First-principles data

FePt (iron platinum) (Pmma, #51)
functional: r²SCAN
bulk resistivity times mean free path along the axis where the product is largest: 12.2 ×10⁻¹⁶ Ω m²
spin polarization P of the electric current: 57 %

Ru3 Y2 Zr1 (Cmmm, #65)
functional: r²SCAN
⟨ε$_{2}$^inter⟩ (800–2500 nm): 14

Sr2IrCu3Ge4 (P-4m2)
functional: r²SCAN
shortest Cu–Ge bond length: 2.48 angstrom
shortest Ir–Ge bond length: 2.48 angstrom
shortest Sr–Cu bond length: 3.24 angstrom

Cu1 O3 Pb1 Y1 (Cmcm, #63)
functional: r²SCAN
electron occupation of the 6s subshell per lead atom: 1.7
Pb 6s-band center vs. VBM (occupied states): -6.64 eV
electron occupation of the 6p subshell per lead atom: 1.1
Pb 6p-band center vs. VBM (occupied states): -3.56 eV
electron occupation of the 4d subshell per yttrium atom: 1.2
Y 4d-band center vs. VBM (occupied states): -3.45 eV

antifluorite sodium selenide (Fm$\bar{3}$m, #225)
functional: r²SCAN+rVV10
∂E$_{g}$/∂p: 111 meV/GPa
computed band-gap deformation potential dE_g/d ln V: -3.04 eV
computed logarithmic volume derivative of the minimum direct bandgap: -3.04 eV
B: 27.3 GPa

Ga5 Ni1 Y1 (P4/mmm, #123)
functional: r²SCAN
ΔH$_{f}$: -0.48 eV/atom

Rh3 Zn1 (Cmmm, #65)
functional: r²SCAN
ΔH$_{f}$: -0.16 eV/atom

La2 Ni2 Zn1 (P4/mbm, #127)
functional: r²SCAN
electron occupation of the 5d subshell per lanthanum atom: 2.6
centre of gravity of the occupied La 5d states with respect to the Fermi energy: -2.10 eV
electron occupation of the 4f subshell per lanthanum atom: 0.2
centre of gravity of the occupied La 4f states with respect to the Fermi energy: -1.47 eV
electron occupation of the 3d subshell per nickel atom: 8.9
centre of gravity of the occupied Ni 3d states with respect to the Fermi energy: -1.78 eV

Ag1 Cl6 Fr2 Y1 (Fm$\bar{3}$m, #225)
functional: HSE06
computed bandgap: 5.30 eV

SrBi2HfO6 (R3)
functional: r²SCAN shifted to the HSE06 gap+SOC
static index of refraction (electronic only): 2.26
ε$_{inf}$: 5.12
n at 589 nm: 2.37
optical birefringence (λ → ∞): 0.062
birefringence at 589 nm: 0.083
V$_{d}$: 15

Au5Sn7 (C2/m)
functional: r²SCAN
Fermi-level density of states: 0.38 per eV per atom

SrMgGa3 (I-4m2)
functional: r²SCAN
electric field gradient (EFG) V$_{zz}$ at strontium nuclei: 3.10 ×10²¹ V/m²
strontium electric field gradient (EFG) asymmetry parameter: 0.00
Sr quadrupolar coupling constant C$_{Q}$ (absolute value): 22.9 MHz
position of the highest-frequency peak in the strontium NQR spectrum: 3.81 MHz
electric field gradient (EFG) V$_{zz}$ at magnesium nuclei: -1.41 ×10²¹ V/m²
magnesium electric field gradient (EFG) asymmetry parameter: 0.00

Ca2Au8Sn (C2/m)
functional: r²SCAN
interband part of Im ε(ω) at a photon energy of 0.5 eV: 87
interband part of Im ε(ω) at a photon energy of 0.75 eV: 42
interband part of Im ε(ω) at a photon energy of 1 eV: 28
interband part of Im ε(ω) at a photon energy of 1.25 eV: 28
interband part of Im ε(ω) at a photon energy of 1.5 eV: 27
interband part of Im ε(ω) at a photon energy of 2 eV: 15

La2Ga6Sn (P-3m1)
functional: r²SCAN
nearest-neighbour spacing d(Ga–Ga): 2.66 angstrom
shortest Ga–Sn bond length: 2.85 angstrom
shortest La–Ga bond length: 3.28 angstrom

Ag6 Al1 Zn12 (R$\bar{3}$, #148)
functional: r²SCAN
nearest-neighbour spacing d(Zn–Zn): 2.60 angstrom
shortest Ag–Zn bond length: 2.62 angstrom
shortest Zn–Al bond length: 2.68 angstrom

Ag2HgOCl2 (Cmc21)
functional: r²SCAN
electron effective mass: 0.46 m₀